Calculated properties

zinc metasilicate (R3c, No. 161) by GGA-PBEsol -> formation energy -2.2 eV/atom; vs experiment: ZnSiO3 (phase not stated): formation enthalpy -1260 kJ/mol (298 K)
yttrium cobalt iodide (Y$_{7}$CoI$_{12}$) (R$\bar{3}$, No. 148) by MACE-MPA-0 (machine-learned potential) -> formation energy -1.4 eV/atom
Mg$_{2}$Ir$_{2}$Li$_{3}$Zn intermetallic (C222, No. 21) by r²SCAN -> formation energy -0.2 eV/atom
MgNi6P4 (P-6m2) by MACE-MPA-0 (machine-learned potential) -> formation energy -0.5 eV/atom